We ran rev-vdW-DF2 on the surface reaction Al(CH3)2(ads) + MoO2Cl2(ads) → Al(CH3)2Cl(ads) + MoO2Cl(ads) on Mo(111) (remark: this method missed its lab check; a lower minimum lies just before the saddle; the top lies below the separated reactants or products) and found that its ΔE‡ from the separately adsorbed reactants is -0.04 eV. When the reaction Ru(acac)2(CO)2* + H* → Ru(acac)(CO)2* + Hacac* on Ru(0001) precovered with 5.0 H per nm² (1.59 nm² cell, Hacac: acetylacetone (enol), acac: acetylacetonate) is calculated with optB88-vdW//rev-vdW-DF2 (remark: the same calculation in rev-vdW-DF2 missed its lab check on clean surfaces' barriers; the search may have missed a lower arrangement of the layer; only an estimate, as no saddle converged), the ΔE‡ from the separately adsorbed reactants is 1.36 eV. We ran optB88-vdW//rev-vdW-DF2 on the surface reaction Me-amd(ads) + H2O(ads) → HMe-amd(ads) + OH(ads) on Rh(111) (HMe-amd: N,N'-dimethylacetamidine, Me-amd: N,N'-dimethylacetamidinate) (remark: the same calculation in rev-vdW-DF2 missed its lab check) and found that its ΔE‡ from the separately adsorbed reactants is 0.26 eV. We ran optB88-vdW//rev-vdW-DF2 on the reaction Al(CH3)3Br* + TiBr3* → Al(CH3)2Br* + Ti(CH3)Br3* on Al-terminated Al3Ti(110) (remark: the same calculation in rev-vdW-DF2 missed its lab check; the program warned about an electronic state; close to its periodic image, so may depend on the cell's size; the saddle is only one stage's, and another may be higher; DFT didn't follow the whole path) and found that its ΔE‡ from the separately adsorbed reactants is 0.13 eV. When the reaction Ni(Cp)* + H* → Ni* + CpH* on Si-terminated NiSi2(111) is calculated with optB88-vdW//rev-vdW-DF2 (remark: the same calculation in rev-vdW-DF2 missed its lab check; the saddle is only one stage's, and another may be higher; DFT didn't follow the whole path), the ΔE‡ from the separately adsorbed reactants is 1.32 eV. We ran r2SCAN+rVV10//rev-vdW-DF2 on the reaction of CuCl* with H* forming Cu* and HCl* on Cu(111) (remark: the same calculation in rev-vdW-DF2 missed its lab check; only an estimate, as no saddle converged; the top lies below the separated reactants or products) and found that its ΔE‡ from the separately adsorbed reactants is 1.51 eV. We ran r2SCAN+rVV10//rev-vdW-DF2 on the reaction NH2* + O* → NH* + OH* on Si-terminated CoSi2(111) (remark: the same calculation in rev-vdW-DF2 missed its lab check; a lower minimum lies just before the saddle; the top lies below the separated reactants or products) and found that its ΔE‡ from the separately adsorbed reactants is 0.47 eV. When the reaction ScCp2Cl* + AlH(CH3)2* → ScCp2* + AlH(CH3)2Cl* on Al/Sc-terminated Al3Sc(111) is calculated with rev-vdW-DF2 (remark: this method missed its lab check; the path may rise further; only an estimate, as no saddle converged; further bonds break past the saddle), the ΔE‡ from the separately adsorbed reactants is 0.67 eV.